Simulation summary

* a-InGaZnO₄ (cooling rate 3 K/ps), In atom (bonded to 5 O at 2.05 to 2.26 Å), defect-free, melt-quenched sample 3: r2SCAN with semicore states (remark: such values missed their lab check, which had only other elements; a learned potential made the glass) quadrupole coupling C_Q of ¹¹⁵In 164 MHz